Formula, Case, Method, Remark, Result
H3PO4-aided aqueous reaction of water with the SiGe model cluster SiH(OH)2-GeH3 that breaks the Si–Ge bond, "microsolvated by 3 extra waters, 1 mol/L etchant, associative route", ωB97M-V/C-PCM//B3LYP-D4, this method missed its lab check; the change with temperature is unreliable; ωB97M-V's barriers for Ge and SiGe are far above those from measured etch rates, log10 of the per-bond transition state theory rate in s⁻¹ at 80 °C in 1 M etchant -1.5; log10 of the per-bond transition state theory rate in s⁻¹ at 160 °C in 1 M etchant -0.8
non-crystalline In-Ga oxide of metal composition In:Ga = 2:1, "O atom (neighbours In at 2.00 Å (which has 5 O), In at 2.04 Å (6 O), In at 2.19 Å (6 O)), defect-free quenched configuration #8, spectral broadening 1 eV, measured ZnO peak used as the energy calibration standard", r2SCAN with half a core hole, such values missed their lab check; a learned potential made the glass, O K-edge XANES onset energy at σ = 0.25 Mb 531.52 eV; centre of gravity of the oxygen K-edge X-ray absorption spectrum over 528–548 eV 538.54 eV; energy position of peak 1 of 5 in the O K-edge X-ray absorption near-edge structure 533.2 eV; O K-edge NEXAFS peak energy (2nd peak out of 5) 536.0 eV; O K-edge XAS peak energy E_peak (3rd of 5) 537.5 eV; oxygen K-edge absorption peak energy (4th of 5 peaks) 539.2 eV
non-crystalline Ga-Zn oxide of metal composition Ga:Zn = 5:1, "O atom (bonded to 3 Ga; 3.01 Å from the defect) at interstitial H (charge +1; as a hydroxyl; nearest metals Ga at 2.4 Å, Ga at 2.4 Å, Ga at 2.8 Å, Ga at 3.0 Å and Ga at 3.1 Å)", HSE06 on r2SCAN geometries, such values missed their lab check; a learned potential made the glass, NQCC C_Q for ¹⁷O 4.77 MHz
hydroxyl-terminated α-Al2O3(0001) (15.3 μ-OH/nm²), "band of the bend of OH bonded to two Al (mixed with the symmetric Mo-O stretch of O bonded to two Al and Mo; the 3rd highest in wavenumber of 3 such; 2 modes per cell) at the reacting site after the step O-H* + (O)2MoF4* → (O)3MoF3* + HF (earlier: MoF6 binds at O-H and loses F as HF, then the grafted group loses F as HF to another O-H), A_cell = 1.4 nm²", r2SCAN+rVV10, such values missed their lab check in r2SCAN+rVV10; the product may have lower forms, intensity-weighted harmonic frequency ΣI_iω_i/ΣI_i 831 cm-1